Simulation summary

Task: estimate the DFT-PBEsol result for Zr4Si2CN (P-3m1) (-1.5% biaxial strain in the (0001) plane).
Answer: cell volume per atom 15.2 Å^3/atom

Q: What does PET-OMAD-S+D3(BJ) (machine-learned potential) give for Au3VSSe3 (R3m)?
A: The compression modulus is 40 GPa.

Task: estimate the DFT-HSE06 result for SbNO (P32).
Answer: calculated lowest direct band-gap energy E_dir 2.509 eV

Task: estimate the DFT-HSE06 result for CsZnBiF6 (P312) (-0.5% biaxial strain in the (10-10) plane).
Answer: calculated bandgap energy 5.89 eV

Q: What does DFT-HSE06 give for NaLiScMnSe4 (P2/m)?
A: The magnetic moment per atom is 0.50 Bohr magnetons per atom.

Task: estimate the DFT-PBEsol result for Na2LaO6I (R-3).
Answer: ΔEf -1.73 eV per atom

Q: What does PET-OMat-S (machine-learned potential) give for wurtzite BN (-1% biaxial strain in the (11-20) plane)?
A: The E(ε) − E(0) is 3.643 meV atom⁻¹ and the half-trace of the in-plane stress tensor (compression negative) is -10.17 GPa.

Task: estimate the DFT-PBEsol result for In2Al5As6Sb (R3m) (-0.75% biaxial strain in the (0001) plane).
Answer: softest optical mode frequency at q = 0 (negative if unstable) 24.91 cm^-1